{"formula": "bare Ti(0001)", "case": "C atom (in C5H14NSi; bonded to 3 H and Si; one of 3 alike) of reacted SiMe3(NMe2) (split into C5H14NSi (on Ti) and H (on Ti)), coverage 0.84 per nm²", "xc": "r2SCAN ΔSCF on r2SCAN+rVV10 geometries", "remark": "its lab check passed, but had no case like this; other products may be lower; the hole is probably overscreened in this small cell; a charge-transfer final state, so the main line may lie higher", "C 1s core-level binding energy (CLBE, Fermi-level reference, aligned to one measured peak) [eV]": 285.29}
{"formula": "OH-terminated β-Ga2O3(010) with 5.8 terminal and 5.8 bridging hydroxyls per nm²", "case": "C atom (in CH4GaO; bonded to 3 H and Ga) of the adsorbed product of the step O-GaMe2* + H2O → O-GaMe(OH)* + CH4 (earlier: GaMe3 binds at O-H and loses Me as CH4), areal coverage of 0.73 per square nanometer", "xc": "r2SCAN ΔSCF on r2SCAN+rVV10 geometries", "remark": "its lab check passed, but had no case like this; the product may have lower forms", "C 1s core-level binding energy (CLBE, from the surface's pre-adsorption vacuum level, aligned to one measured peak) [eV]": 289.44}
{"formula": "amorphous SiO2 with 4.1 F per nm²", "case": "C atom (bonded to 2 H, N and C) of intact adsorbed (3-aminopropyl)triethoxysilane, coverage 0.69 per nm²", "xc": "PBEsol ΔSCF on r2SCAN+rVV10 geometries", "remark": "its lab check passed, but had no case like this; one small patch, and a learned potential made the glass; the surface is metastable, as it has a lower form", "C 1s core-level binding energy (CLBE, from the surface's pre-adsorption vacuum level, aligned to one measured peak) [eV]": 291.83}
{"formula": "clean C54-TiSi2(001)", "case": "C atom (bonded to H and 2 C, and to Si of the surface) of intact adsorbed RuCp2, areal coverage of 0.64 per square nanometer", "xc": "PBEsol ΔSCF on r2SCAN+rVV10 geometries", "remark": "its lab check passed, but had no case like this; the thin slab distorts; the surface is metastable, as it has a lower form; partly dissociated, with a bond stretched by over 18%; a bond of the surface opens", "C 1s core-level binding energy (CLBE, Fermi-level reference, aligned to one measured peak) [eV]": 284.30}
{"formula": "β-Si3N4 (0001) facet functionalized with NH2 at 6.0/nm² and NH at 6.0/nm²", "case": "C atom (in C4H10O2Sb; bonded to 2 H, O and C; one of 2 alike) of the adsorbed product of the step N-H* + Sb(OEt)3 → N-Sb(OEt)2* + EtOH, areal coverage of 0.67 per square nanometer", "xc": "r2SCAN ΔSCF on r2SCAN+rVV10 geometries", "remark": "its lab check passed, but had no case like this; the product may have lower forms; less sure, as electrons probably drifted into a level that the hole pulls down", "C 1s core-level binding energy (CLBE, from the surface's pre-adsorption vacuum level, aligned to one measured peak) [eV]": 290.09}
{"formula": "hydroxylated (0001) surface of α-Al2O3 with a bridging OH density of 15.3 nm⁻²", "case": "C atom (in a molecule with no bond to the surface; bonded to H and 2 N; C-N 1.33 to 1.35 Å) of intact adsorbed 1,2,4-triazole, areal coverage of 0.73 per square nanometer", "xc": "HSE06 ΔSCF on r2SCAN+rVV10 geometries", "C 1s core-level binding energy (CLBE, from the surface's pre-adsorption vacuum level, aligned to one measured peak) [eV]": 290.93}
{"formula": "La2O3(0001) (hexagonal, hydroxylated, 10.0 OH/nm²)", "case": "C atom (bonded to 3 H and O) of intact adsorbed MeOH, areal coverage of 0.83 per square nanometer", "xc": "PBEsol ΔSCF on r2SCAN+rVV10 geometries", "remark": "its lab check passed, but had no case like this; one of several forms of this termination; the surface is metastable, as it has a lower form; a bond of the surface opens; a little less sure, as it converged slowly", "C 1s core-level binding energy (CLBE, from the surface's pre-adsorption vacuum level, aligned to one measured peak) [eV]": 290.36}
{"formula": "clean a-HfO2 slab", "case": "C atom (in C5H7O2; bonded to H and 2 C) of reacted acetylacetone (enol) (split into C5H7O2 (on Hf) and H (on O)), areal coverage of 0.84 per square nanometer", "xc": "HSE06 ΔSCF on r2SCAN+rVV10 geometries", "remark": "its lab check passed, but had no case like this; one small patch, and a learned potential made the glass; other products may be lower", "C 1s core-level binding energy (CLBE, from the surface's pre-adsorption vacuum level, aligned to one measured peak) [eV]": 290.36}
{"formula": "bare zinc-blende ZnS(110)", "case": "C atom (bonded to 3 H and C) of intact adsorbed EtSH, coverage 0.82 per nm²", "xc": "r2SCAN ΔSCF on r2SCAN+rVV10 geometries", "remark": "its lab check passed, but had no case like this", "C 1s core-level binding energy (CLBE, from the surface's pre-adsorption vacuum level, aligned to one measured peak) [eV]": 290.59}
{"formula": "bare (110) face of GaAs", "case": "C atom (bonded to 2 H, C and Al, and to Ga of the surface) of intact adsorbed AlEt3, areal coverage of 0.74 per square nanometer", "xc": "HSE06 ΔSCF on r2SCAN+rVV10 geometries", "remark": "its lab check passed, but had no case like this; partly dissociated, with a bond stretched by over 18%", "C 1s core-level binding energy (CLBE, from the surface's pre-adsorption vacuum level, aligned to one measured peak) [eV]": 289.08}
{"formula": "Co(0001) (clean surface)", "case": "C atom (bonded to 3 H and C; one of 3 alike) of intact adsorbed NEt3, areal coverage of 1.19 per square nanometer", "xc": "PBEsol ΔSCF on r2SCAN+rVV10 geometries", "remark": "its lab check passed, but had no case like this; the hole is probably overscreened in this small cell", "C 1s core-level binding energy (CLBE, Fermi-level reference, aligned to one measured peak) [eV]": 284.65}
{"formula": "bare Rh(111)", "case": "C atom (bonded to 2 H, N and C) of intact adsorbed HNEtMe, coverage 1.01 per nm²", "xc": "RPBE ΔSCF on r2SCAN+rVV10 geometries", "remark": "its lab check passed, but had no case like this", "C 1s core-level binding energy (CLBE, Fermi-level reference, aligned to one measured peak) [eV]": 285.68}
{"formula": "clean rutile TiO2(110) surface", "case": "C atom (in CH3; bonded to 3 H, and to Ti of the surface) of the adsorbed product of the step InMe3 → InMe2* + Me*, areal coverage of 0.87 per square nanometer", "xc": "r2SCAN ΔSCF on r2SCAN+rVV10 geometries", "remark": "its lab check passed, but had no case like this; the product may have lower forms", "C 1s core-level binding energy (CLBE, from the surface's pre-adsorption vacuum level, aligned to one measured peak) [eV]": 288.54}
{"formula": "p(2×1)-O/Mo(110) (0.5 ML, threefold hollow)", "case": "C atom (in C6H14N; bonded to 3 H and C; one of 4 alike) of the adsorbed product of the step SiH3(NiPr2) → SiH3* + NiPr2*, areal coverage of 0.89 per square nanometer", "xc": "RPBE ΔSCF on r2SCAN+rVV10 geometries", "remark": "its lab check passed, but had no case like this; the product may have lower forms", "C 1s core-level binding energy (CLBE, Fermi-level reference, aligned to one measured peak) [eV]": 284.33}
{"formula": "bare cubic TaN(100), distorted", "case": "C atom (bonded to H, 2 C and Mg, and to Ta of the surface; C-C 1.57 to 1.63 Å, C-Mg 2.20 Å, C-surface Ta 2.38 Å; one of 2 alike) of intact adsorbed MgCp2, coverage 0.65 per nm²", "xc": "r2SCAN ΔSCF on r2SCAN+rVV10 geometries", "remark": "its lab check passed, but had no case like this; the thin slab distorts; the surface is metastable, as it has a lower form; partly dissociated, with a bond stretched by over 18%; the slab is probably too thin, so it may be 0.4 eV off", "C 1s core-level binding energy (CLBE, Fermi-level reference, aligned to one measured peak) [eV]": 284.18}
{"formula": "Ir(111)-(2×2)-O (θ = 1/4, fcc sites)", "case": "C atom (bonded to 3 H and C; C-C 1.52 Å; one of 2 alike) of intact adsorbed tBuNH2, areal coverage of 0.98 per square nanometer", "xc": "PBEsol ΔSCF on r2SCAN+rVV10 geometries", "remark": "its lab check passed, but had no case like this", "C 1s core-level binding energy (CLBE, Fermi-level reference, aligned to one measured peak) [eV]": 284.29}
{"formula": "clean Ge(100)-p(2×2) surface with asymmetric dimers", "case": "C atom (in C4H10N; bonded to 2 H, N and C; one of 2 alike) of the adsorbed product of the step SiH2(NEt2)2 → SiH2(NEt2)* + NEt2*, areal coverage of 0.78 per square nanometer", "xc": "HSE06 ΔSCF on r2SCAN+rVV10 geometries", "remark": "its lab check passed, but had no case like this; the product may have lower forms", "C 1s core-level binding energy (CLBE, from the surface's pre-adsorption vacuum level, aligned to one measured peak) [eV]": 290.15}
{"formula": "hydroxylated wurtzite ZnO(0001), with 5.6 bridging OH per nm²", "case": "C atom (in C2H3O2; bonded to 2 O and C) of the adsorbed product of the step OH* + AcOH → OAc* + H2O, coverage 0.92 per nm²", "xc": "r2SCAN ΔSCF on r2SCAN+rVV10 geometries", "remark": "the slab has an unscreened polarization field; the slab's own field lowers the top's lines by roughly 0.2 eV against the substrate's; the product may have lower forms; less sure, as electrons probably drifted into a level that the hole pulls down", "C 1s core-level binding energy (CLBE, from the surface's pre-adsorption vacuum level, aligned to one measured peak) [eV]": 291.80}
{"formula": "Ta(110) (clean surface)", "case": "C atom (in C14H17Ru; bonded to H and 2 C, and to 3 Ta of the surface) of reacted Ru(EtCp)2 (split into C14H17Ru (on Ta) and H (on Ta)), areal coverage of 0.81 per square nanometer", "xc": "RPBE ΔSCF on r2SCAN+rVV10 geometries", "remark": "its lab check passed, but had no case like this; other products may be lower", "C 1s core-level binding energy (CLBE, Fermi-level reference, aligned to one measured peak) [eV]": 284.57}
{"formula": "Cu(111) (clean surface)", "case": "C atom (bonded to 3 H and In; one of 2 alike) of intact adsorbed (3-dimethylaminopropyl)dimethylindium, areal coverage of 1.14 per square nanometer", "xc": "PBEsol ΔSCF on r2SCAN+rVV10 geometries", "remark": "its lab check passed, but had no case like this; partly dissociated, with a bond stretched by over 18%; at best metastable, as a reacted form is lower", "C 1s core-level binding energy (CLBE, Fermi-level reference, aligned to one measured peak) [eV]": 282.81}
{"formula": "hydroxylated monoclinic ZrO2(-111), with 4.5 bridging OH per nm²", "case": "C atom (bonded to 2 H and 2 C) of intact adsorbed (3-aminopropyl)triethoxysilane, coverage 0.75 per nm²", "xc": "HSE06 ΔSCF on r2SCAN+rVV10 geometries", "remark": "its lab check passed, but had no case like this; a bond of the surface opens", "C 1s core-level binding energy (CLBE, from the surface's pre-adsorption vacuum level, aligned to one measured peak) [eV]": 290.20}
{"formula": "bare MgO(100)", "case": "C atom (bonded to N and 3 C; one of 2 alike) of intact adsorbed SiH2(NHtBu)2, coverage 0.71 per nm²", "xc": "PBEsol ΔSCF on r2SCAN+rVV10 geometries", "remark": "its lab check passed, but had no case like this", "C 1s core-level binding energy (CLBE, from the surface's pre-adsorption vacuum level, aligned to one measured peak) [eV]": 290.66}
{"formula": "surface-hydroxylated bixbyite-structured In2O3(111) bearing 3.4 bridge-bonded OH per nm²", "case": "C atom (in C4H13N2OSn; bonded to 3 H and N; one of 4 alike) of the adsorbed product of the step O-Sn(NMe2)3* + H2O → O-Sn(NMe2)2(OH)* + HNMe2 (earlier: Sn(NMe2)4 binds at O-H and loses NMe2 as HNMe2), areal coverage of 0.56 per square nanometer", "xc": "r2SCAN ΔSCF on r2SCAN+rVV10 geometries", "remark": "its lab check passed, but had no case like this; the product may have lower forms", "C 1s core-level binding energy (CLBE, from the surface's pre-adsorption vacuum level, aligned to one measured peak) [eV]": 289.73}
{"formula": "Si0.5Ge0.5(100), with OH on each dimer's Si and H on its Ge, on alternate sides of the row", "case": "C atom (in C5H2F6O2; bonded to O and 2 C) of reacted hexafluoroacetylacetone (enol) (inserted into a surface Ge-Si bond), coverage 0.82 per nm²", "xc": "PBEsol ΔSCF on r2SCAN+rVV10 geometries", "remark": "its lab check passed, but had no case like this; one random arrangement of the alloy; other products may be lower; less sure, as electrons probably drifted into a level that the hole pulls down", "C 1s core-level binding energy (CLBE, from the surface's pre-adsorption vacuum level, aligned to one measured peak) [eV]": 291.03}